TiN on 1.8 nm HfO2 and 0.7 nm SiO2, cap plane with 1 Al, oxygen plane with 3 vacant, contact plane with 4 vacant
functional: DFT-PBEsol
work of separation: 9.92 J m⁻²

A-type CoSi2 contact on silicon doped to 3 × 10²⁰ cm⁻³ with 1/3 monolayer of boron in atomic plane 2
functional: DFT-PBE
work of separation: 2.69 J m⁻²